First-principles data

GGA-PBEsol predicts that a (010)-oriented Ag4SiSe4 surface [Cm, No. 8] (thickness t = 13.2 Å) has a WF of 5.38 eV.